Computed values

compound & space group & theory & remark & result \\
\hline
Hg$_2$Mg$_2$TeSe$_3$ & Fmm2, orthorhombic & MS0 & - & directionally averaged hole effective mass (harmonic mean) 0.242 m0; energy relative to the composition-weighted average of MgHgTe$_2$ and MgHgSe$_2$ in their P$\bar{4}$m2 forms 6.797 meV per atom \\
HgBeMg$_{2}$Te$_{4}$ & #111 & DFT (LDA) & - & directionally averaged hole effective mass (harmonic mean) 0.234 m0 \\
Bi$_3$SbS$_4$O$_4$ & Amm2, orthorhombic & hybrid DFT (HSE06) & - & directionally averaged hole effective mass (harmonic mean) 0.774 m0 \\
calcium zinc arsenide (CaZn$_2$As$_2$) & P$\bar{3}$m1, trigonal & DFT (LDA) & - & directionally averaged hole effective mass (harmonic mean) 0.137 m0 \\
SnPbLi$_2$S$_2$Se$_2$ & C2, monoclinic & DFT-PBEsol & doubtful & directionally averaged hole effective mass (harmonic mean) 0.779 m0 \\
NaAgCdGeSe4 & I-4 & DFT-PBEsol & doubtful & directionally averaged hole effective mass (harmonic mean) 0.260 m0 \\
calcium tantalum niobium nitride (Ca$_4$TaNbN$_6$) & C2, monoclinic & DFT-PBEsol & - & directionally averaged hole effective mass (harmonic mean) 0.529 m0 \\
calcium lead selenide (CaPbSe$_2$) & R$\bar{3}$m, rhombohedral & DFT (LDA) & - & directionally averaged hole effective mass (harmonic mean) 0.278 m0 \\
Ba2SrS3 & P-3m1 & TASK & - & directionally averaged hole effective mass (harmonic mean) 0.683 m0 \\
Pt$_2$IBr$_3$ & P1, triclinic & r2SCAN+SOC & doubtful & directionally averaged hole effective mass (harmonic mean) 3.026 m0 \\
GaAl4N5 & Imm2 & AM05 & doubtful & directionally averaged hole effective mass (harmonic mean) 0.903 m0 \\
MgCa$_2$TeO$_6$ & C2/m, monoclinic & DFT-PBEsol & doubtful & directionally averaged hole effective mass (harmonic mean) 1.810 m0 \\
cesium tellurate & I$\bar{4}$2m, tetragonal & DFT (LDA) & doubtful & directionally averaged hole effective mass (harmonic mean) 5.620 m0 \\
cesium potassium rubidium telluride (CsKRb$_2$Te$_2$) & P$\bar{3}$m1, trigonal & DFT (LDA) & - & directionally averaged hole effective mass (harmonic mean) 0.453 m0 \\
Ra4BiP3H4 & R3m & AM05+SOC & - & directionally averaged hole effective mass (harmonic mean) 0.180 m0 \\
Mg$_2$Sb$_2$SeS$_3$I$_2$ & Cm, monoclinic & DFT (LDA) & - & directionally averaged hole effective mass (harmonic mean) 0.617 m0; energy relative to the composition-weighted average of MgSbSe$_2$I and MgSbS$_2$I in their C2/m forms -1.124 meV per atom \\